Simulation summary

Crystal; Symmetry; Case; Theory; Specific surface energy [J m⁻²]
MnS2; P21/m; (001) surface; r2SCAN+rVV10; 0.2